DFT results

crystal, space group, system, theory, remark, result
cobalt monoaluminide, "Pm-3m, No. 221", "random distribution of aluminum vacancies, 24% of Al sites or 11.8 defects per 100 total sites, initial magnetic moments parallel", DFT-PBEsol, not fully relaxed, calculated density 6.28 g/cm³; (V − V_perfect)/V_perfect at equal number of lattice sites (uncertainty ≥ 0.5 pp) -6.3 %
Ba/Nb co-doped tetragonal HfO2 (P42/nmc) with 6.25% Ba and 12.5% Nb on the cation sites, -, "stress-free, Hf26Nb4Ba2O64 SQS supercell, one configuration", r²SCAN+rVV10, "the tetragonal cell is distorted, and is tetragonal only on average", theoretical density 9.433 g/cm³
TiSi2, Fddd, "randomly placed Pt atoms on Ti sites, 2.9 per 100 lattice sites, or 9% of the Ti sites", DFT-PBEsol, -, calculated density 4.69 g/cm³; (V − V_perfect)/V_perfect at equal number of lattice sites (uncertainty ≥ 0.5 pp) 0.0 %
solid Sr(C13H25N2)2 (C13H25N2 has SMILES CC(=CC(C)=NC(C)(C)C)[N-]C(C)(C)C), -, "molecular crystal, space group P21/c, 4 formula units per primitive cell", rev-vdW-DF2, -, crystal density 1.193 g/cm³; unit cell dimension along the unique axis 11.408 Å
solid Sc(C12H19N2)3 (C12H19N2 has SMILES CC(C)N=C(C#CC1CC1)[N-]C(C)C), -, "molecular crystal, space group P-1, 2 formula units per primitive cell, hypothetical packing copied from the Ho analogue, an ordered model of a disordered crystal", rev-vdW-DF2, -, crystal density 1.145 g/cm³
solid Lu(C12H22NO2)3 (C12H22NO2 has SMILES CCC(C=C([O-])C(C)(C)C)=NCCOC), -, "hypothetical molecular crystal isostructural with its erbium counterpart, space group P21/c, 4 formula units per primitive cell", rev-vdW-DF2, -, crystal density 1.387 g/cm³; unit cell dimension along the unique axis 9.733 Å
NiSi, Pnma, "randomly placed Ga atoms on Si sites, 3.1 per 100 lattice sites, or 6% of the Si sites", DFT-PBEsol, -, calculated density 6.25 g/cm³; (V − V_perfect)/V_perfect at equal number of lattice sites (uncertainty ≥ 0.5 pp) 0.3 %
Ca-doped tetragonal (P42/nmc) ZrO2 with Ca on 6.25% of cation sites and compensating vacancies on 3.12% of O sites, -, "lattice-matched to the polar phase's (001) plane under 0% biaxial strain, own minimum-energy orientation, cation disorder from a single Zr30Ca2O62 SQS", r²SCAN+rVV10, "the tetragonal cell is distorted, and is tetragonal only on average", theoretical density 5.791 g/cm³; effective polar-mode frequency 254 cm⁻¹
Rh, Fm-3m, "randomly placed W atoms on Rh sites, 5.8 per 100 lattice sites", DFT-PBEsol, -, calculated density 13.2 g/cm³; (V − V_perfect)/V_perfect at equal number of lattice sites (uncertainty ≥ 0.5 pp) 0.9 %
Ni3Al, Pm-3m, "randomly placed Al atoms on Ni sites, 12.0 per 100 lattice sites, or 16% of the Ni sites, begun with parallel moments", DFT-PBEsol, -, calculated density 6.85 g/cm³; (V − V_perfect)/V_perfect at equal number of lattice sites (uncertainty ≥ 0.5 pp) 4.9 %
solid Ag4(C6H14PSSe)4 (C6H14PSSe has SMILES CC(C)P(=S)([Se-])C(C)C), -, "disordered molecular crystal modeled as ordered, space group P21/c, 4 formula units in the primitive cell", rev-vdW-DF2, -, crystal density 2.175 g/cm³; unit cell dimension along the unique axis 16.434 Å
rhodium aluminide, "Pm-3m, No. 221", "randomly distributed Ti_Al substitutional defects, concentration 12% on the aluminum sublattice, 6.1 per 100 sites overall", DFT-PBEsol, -, calculated density 8.25 g/cm³; (V − V_perfect)/V_perfect at equal number of lattice sites (uncertainty ≥ 0.5 pp) 1.6 %
Zr3Al, "Pm-3m, No. 221", "random distribution of aluminum vacancies, concentration 23% on the aluminum sublattice, 5.8 per 100 sites overall", DFT-PBEsol, -, calculated density 6.10 g/cm³; (V − V_perfect)/V_perfect at equal number of lattice sites (uncertainty ≥ 0.5 pp) -1.2 %
solid-phase ZnBr2, -, "framework structure, space group I41/acd, 16 formula units per primitive cell", rev-vdW-DF2, -, crystal density 4.280 g/cm³; lattice constant a 11.268 Å; lattice constant c 22.019 Å; lowest optical phonon frequency at Γ 31 cm⁻¹
solid Tl(diglyme)(hfac), -, "molecular solid, orthorhombic Pnma, 4 formula units per unit cell", rev-vdW-DF2, -, crystal density 2.298 g/cm³; shortest cell axis length 8.283 Å; lattice constant along the cell axis of intermediate length 10.535 Å; longest lattice parameter 18.072 Å; lowest optical phonon frequency at Γ 13 cm⁻¹
solid La2(C2H12B2N)6 (C2H12B2N has SMILES [BH3-][N+]([BH3-])(C)C), -, "molecular crystal, space group Pna21, 4 formula units per primitive cell, hypothetical packing copied from the Y analogue", rev-vdW-DF2, -, crystal density 1.249 g/cm³; shortest cell axis length 9.386 Å; lattice constant along the cell axis of intermediate length 14.035 Å; longest lattice parameter 28.600 Å